First-principles data

amorphous SiO₂ with 4.1 OH/nm², reaction O-[C8H11O2Si]* + HfCl4 → O-HfCl3* + [C8H11O2Si]Cl at a full inhibitor layer of trimethoxy(phenyl)silane (bound by SiPh(OMe)3 + H* → SiC8H11O2* + CH4O; 2.1 per nm²), less one molecule per cell,, in-plane cell area 1.45 nm², pressure of the gas 10 Pa by transition-state theory on optB88-vdW//r2SCAN+rVV10 (remark: not checked against measurements; one patch of a glass that a learned potential made; the reference layer relaxed to a lower form; the slab has a lower form; with estimated vibrations) → log10 k_fwd (k_fwd in s⁻¹, adsorbed reactant) at 250 °C -9.5
bare Ru(0001), reaction Hf(OtBu)4 → C16H35HfO4* + H* (by C-H scission; Hf(OtBu)4 = tetrakis(tert-butoxo)hafnium) at a full inhibitor layer of aniline (bound by aniline → C6H6N* + ½ H2; 1.9 per nm²), 1.57 nm² cell, gas at 10 Pa by transition-state theory on optB88-vdW//r2SCAN+rVV10 (remark: not checked against measurements; with estimated vibrations) → log10 k_fwd (k_fwd in s⁻¹, adsorbed reactant) at 250 °C 1.2
β-Si3N4(0001) with 6.0 OH and 6.0 NH per nm², reaction O-[C4H12NSi]* + MoO2Cl2 → O-MoOCl2(O[C4H12NSi])* at a full inhibitor layer of bis(dimethylamino)dimethylsilane (bound by SiMe2(NMe2)2 + H* → SiC4H12N* + C2H7N; 2.0 per nm²), 1.50 nm² cell, gas at 10 Pa by transition-state theory on HSE06-D3(BJ)//r2SCAN+rVV10 (remark: not checked against measurements; from a constrained structure, not a true saddle; the slab has a lower form; with estimated vibrations) → log10 k_fwd (k_fwd in s⁻¹, adsorbed reactant) at 400 °C -6.7
amorphous Al₂O₃ with 7.2 OH/nm², reaction RuCp2 → Ru(C5H5)* + C5H5* (RuCp2 = bis(cyclopentadienyl)ruthenium), in-plane cell area 1.11 nm², pressure of the gas 10 Pa by transition-state theory on rev-vdW-DF2//r2SCAN+rVV10 (remark: this method missed its lab check on sticking probabilities; a higher saddle may lie on the way; one patch of a glass that a learned potential made; the saddle covers only part of the step; the saddle may be that of another motion; the slab has a lower form; with estimated vibrations) → log10 k_fwd (k_fwd in s⁻¹, adsorbed reactant) at 250 °C -19.7
amorphous HfO₂ with 6.7 OH/nm², reaction O-H* + Hf(MeCp)2Me2 → O-Hf(MeCp)Me2* + MeCpH (Hf(MeCp)2Me2 = dimethylbis(methylcyclopentadienyl)hafnium) at a full inhibitor layer of bis(dimethylamino)dimethylsilane (bound by SiMe2(NMe2)2 + H* → SiC4H12N* + C2H7N; 1.7 per nm²), less one molecule per cell,, in-plane cell area 1.19 nm², pressure of the gas 10 Pa by transition-state theory on optB88-vdW//r2SCAN+rVV10 (remark: not checked against measurements; an unconfirmed saddle; one patch of a glass that a learned potential made; with estimated vibrations) → log10 k_fwd (k_fwd in s⁻¹, adsorbed reactant) at 250 °C -8.8
pristine (100) surface of TiN, reaction RuCp2 → C10H9Ru* + H* (by C-H scission, with the H going to the surface's N; RuCp2 = bis(cyclopentadienyl)ruthenium) at a full inhibitor layer of bis(dimethylamino)dimethylsilane (bound by SiMe2(NMe2)2 → SiC4H12N* + C2H6N*; 1.1 per nm²), less one molecule per cell,, in-plane cell area 1.78 nm², pressure of the gas 10 Pa by transition-state theory on rev-vdW-DF2//r2SCAN+rVV10 (remark: not checked against measurements; with estimated vibrations) → log10 k_fwd (k_fwd in s⁻¹, adsorbed reactant) at 250 °C 4.9
amorphous Ta2O5 with 4.7 OH per nm², reaction O-[C4H12NSi]* + MoCl5 → O-MoCl4* + [C4H12NSi]Cl at a full inhibitor layer of bis(dimethylamino)dimethylsilane (bound by SiMe2(NMe2)2 + H* → SiC4H12N* + C2H7N; 3.1 per nm²), less one molecule per cell,, 1.27 nm² cell, gas at 10 Pa by transition-state theory on HSE06-D3(BJ)//r2SCAN+rVV10 (remark: not checked against measurements; an unconfirmed saddle; one patch of a glass that a learned potential made; other bonds change too; the adsorbed precursor is ionized, so this holds only at about one per cell; the slab has a lower form; with estimated vibrations) → log10 k_fwd (k_fwd in s⁻¹, adsorbed reactant) at 400 °C 0.9
W(110) (clean surface), reaction Ru(tmm)(CO)3 → C7H5O3Ru* + H* (by C-H scission; Ru(tmm)(CO)3 = tricarbonyl(trimethylenemethane)ruthenium) at a full inhibitor layer of butanethiol (bound by BuSH → C4H9* + S* + ½ H2; 2.7 per nm²), less one molecule per cell,, in-plane cell area 1.48 nm², pressure of the gas 10 Pa by transition-state theory on optB88-vdW//r2SCAN+rVV10 (remark: not checked against measurements; a lower path may exist; from a constrained structure, not a true saddle; other bonds change too; the inhibitors move aside, over an unknown barrier; the top may be a constrained point on the way into the layer; with estimated vibrations) → log10 k_fwd (k_fwd in s⁻¹, adsorbed reactant) at 250 °C -9.1